Calculated properties

1. lanthanum ruthenium silicide (LaRu2Si2) (space group I4/mmm): DFT-r2SCAN unscreened plasma energy of free electrons 4.18 eV, least unscreened plasma energy over polarisations 3.39 eV, sunlight absorbed by an opaque piece 50 %, daylight through a 10 nm film 28 %, mean interband ε2 from 800 to 2500 nm 19
2. Sc5Pd4Ga (space group P4/mmm): DFT-r2SCAN unscreened plasma energy of free electrons 5.17 eV, least unscreened plasma energy over polarisations 4.21 eV, lowest plasmon 11.52 eV, plasmonic quality −ε1/ε2 at 633 nm 0.55, sunlight absorbed by an opaque piece 40 %, daylight through a 10 nm film 48 %
3. zirconium nickel ruthenium boride (ZrNiRu2B) (space group P4/mmm): DFT-r2SCAN unscreened plasma energy of free electrons 3.16 eV, least unscreened plasma energy over polarisations 2.20 eV, lowest plasmon 14.36 eV, sunlight absorbed by an opaque piece 47 %, daylight through a 10 nm film 16 %, width of hyperbolic range 0.02 eV
4. La-Al compound La3Al (space group Pm-3m): DFT-r2SCAN unscreened plasma energy of free electrons 4.10 eV, lowest plasmon 10.37 eV, plasmonic quality −ε1/ε2 at 633 nm 0.51, sunlight absorbed by an opaque piece 33 %, daylight through a 10 nm film 18 %, mean interband ε2 from 800 to 2500 nm 42
5. Ba-Ag-Al-Sn compound BaAgAlSn2 (space group I-4m2): DFT-r2SCAN unscreened plasma energy of free electrons 2.90 eV, least unscreened plasma energy over polarisations 2.40 eV, lowest plasmon 11.64 eV, sunlight absorbed by an opaque piece 44 %, daylight through a 10 nm film 19 %, width of hyperbolic range 0.00 eV
6. Zn-Al compound Zn7Al3 (space group C2/m): DFT-r2SCAN unscreened plasma energy of free electrons 10.98 eV, least unscreened plasma energy over polarisations 10.59 eV, lowest plasmon 13.56 eV, plasmonic quality −ε1/ε2 at 633 nm 3.3, sunlight absorbed by an opaque piece 10 %, daylight through a 10 nm film 19 %
7. calcium palladium indium germanide (Ca2Pd3InGe4) (space group P-4m2): DFT-r2SCAN unscreened plasma energy of free electrons 4.99 eV, least unscreened plasma energy over polarisations 4.00 eV, lowest plasmon 13.51 eV, plasmonic quality −ε1/ε2 at 633 nm 0.62, sunlight absorbed by an opaque piece 38 %, daylight through a 10 nm film 44 %
8. ytterbium cadmium oxide (YbCd3O4) (space group Cmmm): DFT-r2SCAN unscreened plasma energy of free electrons 2.36 eV, least unscreened plasma energy over polarisations 2.14 eV, lowest plasmon 1.36 eV, width of clear window above plasmon 2.36 eV, sunlight absorbed by an opaque piece 76 %, daylight through a 10 nm film 93 %
9. Ca-Sc-Ir compound CaSc4Ir5 (space group P4/mmm): DFT-r2SCAN unscreened plasma energy of free electrons 5.18 eV, least unscreened plasma energy over polarisations 4.92 eV, lowest plasmon 12.07 eV, plasmonic quality −ε1/ε2 at 633 nm 1.0, sunlight absorbed by an opaque piece 35 %, daylight through a 10 nm film 44 %
10. Mg-Rh-Zn compound Mg2RhZn3 (space group R-3m): DFT-r2SCAN unscreened plasma energy of free electrons 5.05 eV, lowest plasmon 13.24 eV, plasmonic quality −ε1/ε2 at 633 nm 0.21, sunlight absorbed by an opaque piece 39 %, daylight through a 10 nm film 25 %, width of hyperbolic range 0.00 eV
11. La-In-Sn compound La2In3Sn3 (space group Pmmm): DFT-r2SCAN unscreened plasma energy of free electrons 5.91 eV, lowest plasmon 12.67 eV, plasmonic quality −ε1/ε2 at 633 nm 0.80, sunlight absorbed by an opaque piece 26 %, daylight through a 10 nm film 23 %, width of hyperbolic range 0.00 eV
12. AlO6PtTe (space group P42nm): DFT-r2SCAN unscreened plasma energy of free electrons 2.17 eV, least unscreened plasma energy over polarisations 1.06 eV, lowest plasmon 19.51 eV, sunlight absorbed by an opaque piece 75 %, daylight through a 10 nm film 88 %, width of hyperbolic range 0.00 eV
13. Pd12CuBi3 (space group P4/mmm): DFT-r2SCAN unscreened plasma energy of free electrons 2.14 eV, least unscreened plasma energy over polarisations 1.79 eV, plasmonic quality −ε1/ε2 at 633 nm 0.17, sunlight absorbed by an opaque piece 35 %, daylight through a 10 nm film 15 %, width of hyperbolic range 0.00 eV
14. YMg3Al8 (space group P3m1): DFT-r2SCAN unscreened plasma energy of free electrons 4.41 eV, least unscreened plasma energy over polarisations 3.57 eV, lowest plasmon 14.40 eV, plasmonic quality −ε1/ε2 at 633 nm 0.74, sunlight absorbed by an opaque piece 23 %, daylight through a 10 nm film 13 %
15. Mg-Pd-Zn compound Mg3Pd4Zn4 (space group I4/mmm): DFT-r2SCAN unscreened plasma energy of free electrons 6.63 eV, least unscreened plasma energy over polarisations 5.98 eV, lowest plasmon 12.86 eV, plasmonic quality −ε1/ε2 at 633 nm 2.0, sunlight absorbed by an opaque piece 24 %, daylight through a 10 nm film 45 %
16. Ta6Rh5Ir (space group Immm): DFT-r2SCAN unscreened plasma energy of free electrons 6.85 eV, least unscreened plasma energy over polarisations 6.33 eV, lowest plasmon 14.41 eV, sunlight absorbed by an opaque piece 36 %, daylight through a 10 nm film 15 %, width of hyperbolic range 0.00 eV
17. BiSi2Zr5 (space group I4/mcm): DFT-r2SCAN unscreened plasma energy of free electrons 2.41 eV, least unscreened plasma energy over polarisations 2.30 eV, lowest plasmon 17.08 eV, sunlight absorbed by an opaque piece 49 %, daylight through a 10 nm film 29 %, width of hyperbolic range 0.00 eV
18. Nb-V-W-Mo compound NbVWMo (space group F-43m): DFT-r2SCAN unscreened plasma energy of free electrons 7.43 eV, lowest plasmon 11.12 eV, sunlight absorbed by an opaque piece 34 %, daylight through a 10 nm film 16 %, mean interband ε2 from 800 to 2500 nm 35
19. Y-Au-In-Ga compound Y2Au4InGa3 (space group P-4m2): DFT-r2SCAN unscreened plasma energy of free electrons 5.61 eV, least unscreened plasma energy over polarisations 5.49 eV, lowest plasmon 12.03 eV, plasmonic quality −ε1/ε2 at 633 nm 0.41, sunlight absorbed by an opaque piece 37 %, daylight through a 10 nm film 32 %
20. Bi2GeZr5 (space group Pbam): DFT-r2SCAN unscreened plasma energy of free electrons 1.94 eV, least unscreened plasma energy over polarisations 1.80 eV, lowest plasmon 16.75 eV, sunlight absorbed by an opaque piece 47 %, daylight through a 10 nm film 26 %, width of hyperbolic range 0.00 eV
21. COTi4 (space group I41md): DFT-r2SCAN unscreened plasma energy of free electrons 2.72 eV, least unscreened plasma energy over polarisations 2.29 eV, lowest plasmon 15.71 eV, sunlight absorbed by an opaque piece 47 %, daylight through a 10 nm film 24 %, width of hyperbolic range 0.00 eV
22. ytterbium ruthenium boride (YbRu3B2) (space group P6/mmm): DFT-r2SCAN unscreened plasma energy of free electrons 4.20 eV, least unscreened plasma energy over polarisations 3.83 eV, plasmonic quality −ε1/ε2 at 633 nm 0.10, sunlight absorbed by an opaque piece 37 %, daylight through a 10 nm film 32 %, mean interband ε2 from 800 to 2500 nm 50
23. Ba-Au-Al compound BaAu2Al2 (space group I4/mmm): DFT-r2SCAN unscreened plasma energy of free electrons 5.22 eV, least unscreened plasma energy over polarisations 3.59 eV, lowest plasmon 8.57 eV, plasmonic quality −ε1/ε2 at 633 nm 0.20, sunlight absorbed by an opaque piece 38 %, daylight through a 10 nm film 22 %
24. lanthanum yttrium carbide (LaYC) (space group Pmmn): r2SCAN+rVV10 unscreened plasma energy of free electrons 2.68 eV, least unscreened plasma energy over polarisations 1.83 eV, lowest plasmon 5.31 eV, sunlight absorbed by an opaque piece 57 %, daylight through a 10 nm film 35 %, width of hyperbolic range 0.00 eV
25. yttrium zinc aluminum germanide (Y3ZnAl3Ge2) (space group P-62m): DFT-r2SCAN unscreened plasma energy of free electrons 2.84 eV, least unscreened plasma energy over polarisations 2.70 eV, lowest plasmon 14.90 eV, sunlight absorbed by an opaque piece 44 %, daylight through a 10 nm film 16 %, width of hyperbolic range 0.00 eV
26. Zr-Rh-Pd-Au compound ZrRhPdAu (space group Pmmm): DFT-r2SCAN unscreened plasma energy of free electrons 2.63 eV, least unscreened plasma energy over polarisations 2.53 eV, lowest plasmon 12.24 eV, sunlight absorbed by an opaque piece 42 %, daylight through a 10 nm film 8 %, width of hyperbolic range 0.00 eV
27. Mg4CuAu2 (space group R-3m): DFT-r2SCAN unscreened plasma energy of free electrons 6.06 eV, least unscreened plasma energy over polarisations 5.05 eV, lowest plasmon 9.60 eV, plasmonic quality −ε1/ε2 at 633 nm 1.1, sunlight absorbed by an opaque piece 24 %, daylight through a 10 nm film 29 %
28. Ta4CoCu (space group P4/mcc): DFT-r2SCAN unscreened plasma energy of free electrons 3.29 eV, least unscreened plasma energy over polarisations 3.08 eV, lowest plasmon 8.84 eV, sunlight absorbed by an opaque piece 40 %, daylight through a 10 nm film 18 %, width of hyperbolic range 0.00 eV
29. Mg-In compound Mg2In5 (space group I4/mmm): DFT-r2SCAN unscreened plasma energy of free electrons 4.52 eV, least unscreened plasma energy over polarisations 3.64 eV, lowest plasmon 11.36 eV, plasmonic quality −ε1/ε2 at 633 nm 0.51, sunlight absorbed by an opaque piece 27 %, daylight through a 10 nm film 10 %
30. As2BTi6 (space group P-62m): DFT-r2SCAN unscreened plasma energy of free electrons 2.00 eV, least unscreened plasma energy over polarisations 1.25 eV, lowest plasmon 19.48 eV, plasmonic quality −ε1/ε2 at 633 nm 0.12, sunlight absorbed by an opaque piece 45 %, daylight through a 10 nm film 28 %
31. lanthanum rhodium silver germanide (La3Rh2Ag2Ge4) (space group Immm): DFT-r2SCAN unscreened plasma energy of free electrons 3.10 eV, least unscreened plasma energy over polarisations 2.93 eV, lowest plasmon 12.94 eV, sunlight absorbed by an opaque piece 50 %, daylight through a 10 nm film 31 %, width of hyperbolic range 0.00 eV
32. strontium platinum gallium germanide (Sr2Pt4GaGe3) (space group P-4m2): DFT-r2SCAN unscreened plasma energy of free electrons 4.58 eV, least unscreened plasma energy over polarisations 3.15 eV, lowest plasmon 13.83 eV, plasmonic quality −ε1/ε2 at 633 nm 0.56, sunlight absorbed by an opaque piece 36 %, daylight through a 10 nm film 36 %